{"compound": "wurtzite AlN", "system": "H_i-Ca_Al complex, charge +1, spin 1/2, about C1 symmetry, nucleus: Al with 4 N at 1.86 to 1.90 Å, 1.9 Å from the atom with the most spin", "method": "HSE06", "²⁷Al quadrupolar coupling constant [MHz]": 6.53, "EFG asymmetry parameter η": 0.51, "local spin population from Voronoi analysis [electrons]": -0.004, "site-projected net spin of s character (PAW sphere) [electrons]": -0.003, "N_p↑ − N_p↓ in the atom's PAW sphere [electrons]": -0.006, "d-projected spin magnetization within the atom's PAW sphere [electrons]": 0.003}
{"compound": "α-Al2O3", "system": "Ag_i, charge +2, spin 1/2, about Ci symmetry, nucleus: Al with 6 O at 1.80 to 2.10 Å, 2.87 Å from the atom with the most spin, mean of 2 alike", "method": "DD-PBE0 on HSE06 geometries", "²⁷Al quadrupolar coupling constant [MHz]": -2.64, "local spin population from Voronoi analysis [electrons]": -0.003}